Relaxed structures from a DFT study of the aqueous equilibrium [Ge(OH)5]⁻ + C9H7NO ⇌ [Ge(C9H6NO)(OH)4]⁻ + H2O; ligand, in any protonation state: 8-hydroxyquinolinate

They can include metastable forms and fragments. Learned potentials proposed many of the starting structures.

A dissolved species (9 C, 1 Ge, 10 H, 1 N and 5 O atoms, charge -1, singlet), relaxed in B3LYP-D4 in a continuum of water:
26
pbc="F F F"
Ge -0.835 -2.006 -0.602
O -1.818 -0.633 0.465
C -1.163 0.487 0.726
C -1.678 1.551 1.461
C -0.897 2.711 1.684
C 0.391 2.84 1.194
C 0.954 1.777 0.44
C 2.26 1.775 -0.118
C 2.703 0.68 -0.834
C 1.848 -0.433 -1.004
N 0.63 -0.449 -0.492
C 0.169 0.612 0.216
H -2.691 1.483 1.863
H -1.335 3.527 2.266
H 0.981 3.741 1.375
H 2.904 2.646 0.026
H 3.701 0.656 -1.272
H 2.162 -1.316 -1.562
O -0.086 -2.706 0.977
O -2.308 -3.152 -0.459
O 0.29 -3.063 -1.64
O -1.449 -1.21 -2.196
H -0.562 -2.351 1.741
H -2.884 -3.002 -1.222
H 0.786 -3.659 -1.062
H -2.074 -0.506 -1.971

A dissolved species (9 C, 1 Ge, 10 H, 1 N and 5 O atoms, charge -1, singlet), relaxed in B3LYP-D4 in a continuum of water:
26
pbc="F F F"
Ge -0.895 -1.966 -0.661
O -1.854 -0.576 0.405
C -1.182 0.534 0.663
C -1.681 1.611 1.39
C -0.88 2.757 1.614
C 0.414 2.86 1.132
C 0.961 1.783 0.386
C 2.271 1.755 -0.164
C 2.697 0.649 -0.873
C 1.822 -0.448 -1.045
N 0.6 -0.439 -0.541
C 0.156 0.633 0.16
H -2.698 1.564 1.786
H -1.306 3.584 2.189
H 1.019 3.75 1.314
H 2.931 2.614 -0.019
H 3.698 0.603 -1.305
H 2.122 -1.339 -1.599
O -0.166 -2.683 0.931
O -2.417 -3.053 -0.59
O 0.22 -3.05 -1.681
O -1.481 -1.164 -2.252
H -0.568 -2.242 1.693
H -2.356 -3.608 0.201
H 0.748 -3.605 -1.091
H -2.175 -0.524 -2.043

A dissolved species with 12 outer waters (9 C, 1 Ge, 34 H, 1 N and 17 O atoms, charge -1, singlet), relaxed in B3LYP-D4 in a continuum of water:
62
pbc="F F F"
Ge 0.643 0.252 -0.075
O -0.529 1.536 0.914
C -0.039 2.759 1.053
C -0.685 3.804 1.706
C -0.07 5.076 1.797
C 1.176 5.335 1.252
C 1.866 4.295 0.577
C 3.146 4.422 -0.024
C 3.724 3.338 -0.656
C 3.032 2.107 -0.699
N 1.84 1.971 -0.144
C 1.248 3.018 0.485
H -1.669 3.633 2.147
H -0.606 5.875 2.317
H 1.637 6.321 1.332
H 3.664 5.383 0.02
H 4.706 3.412 -1.124
H 3.453 1.227 -1.188
O 1.538 -0.103 1.568
O -0.6 -1.116 0.232
O 1.85 -0.732 -1.086
O -0.172 0.804 -1.673
H 0.907 -0.48 2.202
H -0.832 -1.14 1.184
H 2.53 -1.136 -0.515
H -0.949 1.372 -1.489
O -1.104 -1.234 3.003
H -1.439 -2.155 2.915
H -1.868 -0.637 2.838
O 0.076 -3.719 0.41
H -0.029 -4.129 -0.483
H -0.075 -2.747 0.266
O 3.663 -1.669 1.039
H 2.914 -1.107 1.37
H 3.341 -2.593 1.146
O -0.03 -4.661 -2.16
H -0.935 -4.693 -2.504
H 0.361 -3.826 -2.537
O 2.588 -4.241 1.307
H 2.978 -4.86 0.671
H 1.672 -4.068 0.964
O -4.112 0.312 -0.309
H -3.68 -0.487 -0.723
H -5.059 0.237 -0.497
O 1.046 -2.361 -3.091
H 0.261 -1.867 -3.416
H 1.363 -1.802 -2.331
O -1.705 -3.921 2.482
H -1.117 -3.951 1.686
H -2.597 -4.08 2.142
O -1.204 -0.787 -3.497
H -0.795 -0.149 -2.833
H -1.43 -0.257 -4.275
O -2.844 0.78 2.156
H -2.018 1.121 1.735
H -3.406 0.555 1.383
O -2.694 -1.737 -1.316
H -1.917 -1.535 -0.726
H -2.368 -1.47 -2.201
O -2.568 2.336 -1.397
H -2.89 2.516 -2.292
H -3.188 1.656 -1.04
